Calculated properties

amorphous In-Ga-O with In:Ga = 1:2, O atom (bonded to 1 In and 2 Ga; 3.78 Å from the defect) at interstitial H (charge -1; as a hydroxyl; nearest metals Ga at 2.5 Å, In at 2.6 Å, Ga at 2.6 Å, In at 2.8 Å and Ga at 2.9 Å) by r²SCAN (remark: not checked against measurements; a learned potential made the glass; metals trap two of the electrons, and in HSE06 such forms are almost never as stable as charge +1; includes a lasting rearrangement of the glass; without the cell's charged background, about 0.2 eV higher per unit of positive charge; with the core hole its sign may differ) => initial-state contribution to the O 1s binding energy shift from the average over O atoms in the defect-free film 0.23 eV, O 1s binding energy shift in the initial-state approximation, relative to the same atom without the defect -0.20 eV